First-principles data

In2AlAs2Sb (100) surface [Imm2, orthorhombic], film thickness 8.7 Å
functional: PBE+D3
EA: 3.89 eV

corundum-type In2O3 (0001) surface, film thickness 9.7 Å
functional: HSE06@PBE
EA: 4.90 eV
lab value: In2O3 (Ia-3): electron affinity = 4.5 eV

Ge5Si (11-20) surface [P3m1, trigonal], 8.1 Å thick hydrogen-passivated film
functional: PBEsol
EA: 3.51 eV

Ga2SiTe [P3m1], (11-20) surface, 8.3 Å film
functional: PBEsol
EA: 4.06 eV

chalcopyrite AgInS2 (110) surface, film thickness 4.2 Å
functional: r2SCAN
EA: 3.99 eV

ordered GaSe0.625S0.375, freestanding sheet
functional: HSE06@PBE
remark: doubtful
EA: 3.39 eV

Sb2SeTe2 [Pm, monoclinic], freestanding sheet, 2L
functional: HSE06@PBE
remark: doubtful
EA: 4.43 eV

Al2O3 (11-20) surface [R3m, rhombohedral], film thickness 6.0 Å
functional: PBEsol
EA: 2.68 eV
lab value: Al2O3 (phase not stated): electron affinity = 1.92 eV